First-principles data

Task: estimate the r²SCAN result for Ca2Ir3As4 [Fmmm, No. 69].
Answer: DOS at the Fermi level 0.54 per eV per atom

Task: estimate the r²SCAN result for Ta6FeAl [Pm-3, No. 200].
Answer: V/N 17 Å³/atom

Q: What does r2SCAN shifted to the HSE06 gap give for NaGdFeH6 [F-43m]?
A: The n(0) is 2.12, the high-frequency dielectric constant is 4.48, the refractive index at 589 nm is 2.18, the Abbe's number is 25, the direct-transition absorption onset at α = 1 × 10⁴ cm⁻¹ is 3.89 eV and the calculated E_onset − Eg is 0.09 eV.

Q: What does r2SCAN+rVV10 give for C12H10Br2O6 [P21/c]?
A: The C 2p PDOS per atom integrated over occupied states is 2.5, the band center ε_2p − E_VBM of occupied C states is -4.79 eV, the H 1s PDOS per atom integrated over occupied states is 0.7, the band center ε_1s − E_VBM of occupied H states is -4.31 eV, the O 2p PDOS per atom integrated over occupied states is 4.5 and the band center ε_2p − E_VBM of occupied O states is -3.40 eV.

Task: estimate the r2SCAN+rVV10 result for ZnMnTe2 [R3m, No. 160].
Answer: shear elastic modulus 17.1 GPa, tensile modulus 45.7 GPa, negative ratio of transverse to axial strain 0.34, volumetric mass density 5.29 g/cm³, bulk modulus under hydrostatic loading 46.6 GPa and universal anisotropic index 0.69

Q: What does r²SCAN give for La4Au2N [Cmce, No. 64]?
A: The resistivity × MFP, worst axis is 77.9 ×10⁻¹⁶ Ω m².

Q: What does r2SCAN+rVV10 give for Na2CeN2 [P-3m1, No. 164]?
A: The E_form is -0.8 eV/atom.

Q: What does HSE give for ordered Cs0.5Rb1.5Te [P-4m2, No. 115]?
A: The calculated E_gap is 2.6 eV.

Q: What does r²SCAN give for omega-phase Ti?
A: The imaginary part of the interband dielectric function at 3 eV is 20 and the imaginary part of the interband dielectric function at 5 eV is 7.1.

Q: What does r2SCAN+rVV10 give for CrTi2Te6 [C2/m]?
A: The maximum spin moment within an atomic sphere is 2.99 Bohr magnetons.

Task: estimate the r2SCAN+U+rVV10 shifted to the HSE06 gap result for C4H14Br2N2NiO6 [P2_1/c, No. 14].
Answer: direct-transition absorption onset at α = 1 × 10⁴ cm⁻¹ 5.97 eV, calculated E_onset − Eg 0.06 eV, direct-transition absorption onset at α = 10 × 10⁴ cm⁻¹ 6.46 eV, α_dir(589 nm) 0.00 per μm and η_max of an ideal 0.5 μm thick solar cell (direct transitions only) 0.0 %

Task: estimate the r²SCAN result for Mg2Ir12Si7 [P-6, No. 174].
Answer: mean imaginary part of the interband dielectric function from 800 to 2500 nm 36

Q: What does r²SCAN give for Hf5Ge3N [P63/mcm]?
A: The Re εr at 633 nm wavelength is 8.7 and the imaginary part of the dielectric function at 633 nm is 16.

Q: What does r²SCAN give for ScRh2Sb [I4/mmm, No. 139]?
A: The Sc-site Vzz is -1.58 ×10²¹ V/m², the EFG asymmetry parameter η at the Sc site is 0.00, the absolute value of the nuclear quadrupole coupling constant of scandium is 8.40 MHz, the position of the highest-frequency peak in the scandium NQR spectrum is 1.80 MHz, the Rh-site Vzz is -3.12 ×10²¹ V/m² and the EFG asymmetry parameter η at the Rh site is 0.00.

Task: estimate the r²SCAN result for La2O2(SeO4) [C2/c, No. 15].
Answer: B0 109 GPa

Q: What does r²SCAN give for Cs2BaPu3O12 [P-1]?
A: The shortest Pu–O bond length is 1.79 angstrom, the shortest Ba–O bond length is 2.78 angstrom and the shortest Cs–O bond length is 2.99 angstrom.

Q: What does HSE give for Rb5PdAs2 [P6_3/mmc, No. 194]?
A: The max. abs. magnetic moment per Pd atom (within atomic spheres) is 0.27 Bohr magnetons and the max. abs. magnetic moment per As atom (within atomic spheres) is 0.14 Bohr magnetons.

Task: estimate the r²SCAN result for MnFe6Ga [P-6m2, No. 187].
Answer: imaginary part of the interband dielectric function at 0.5 eV 65, imaginary part of the interband dielectric function at 0.75 eV 54, imaginary part of the interband dielectric function at 1 eV 41, imaginary part of the interband dielectric function at 1.25 eV 37, imaginary part of the interband dielectric function at 1.5 eV 30 and imaginary part of the interband dielectric function at 2 eV 33

Task: estimate the r²SCAN result for ZnPtRh2O6 [Cmmm, No. 65].
Answer: volumetric mass density 8.46 g/cm³

Q: What does r²SCAN give for ErAgPb [P-62m, No. 189]?
A: The density of states at the Fermi level with spin-orbit coupling is 0.11 per eV per atom.

Q: What does r²SCAN give for TbNiC2 [Amm2, No. 38]?
A: The elastic constant C44 is 140 GPa, the elastic constant C55 is 97.1 GPa and the elastic constant C66 is 87.6 GPa.

Task: estimate the r²SCAN result for Na2NpTeO7 [Ama2, No. 40].
Answer: electron effective mass m* 29.00 m_0

Task: estimate the HSE result for Li3NiAl2O6 [P-1].
Answer: max. abs. magnetic moment per Ni atom (within atomic spheres) 0.88 Bohr magnetons and max. abs. magnetic moment per O atom (within atomic spheres) 0.11 Bohr magnetons

Q: What does r²SCAN give for Ho2Pd2Pb [P4/mbm, No. 127]?
A: The Pb 6p PDOS per atom integrated over occupied states is 2.8 and the barycentre of the filled part of the Pb 6p band referenced to the Fermi energy is -2.60 eV.